{"formula": "In₅AlP₄As₂", "sg": "P3m1", "xc": "DFT-r2SCAN", "energy of formation [eV per atom]": -0.4}
{"formula": "ReAu₃Cu", "sg": "C2/c", "xc": "DFT-r2SCAN", "net moment [μB per atom]": 0.5}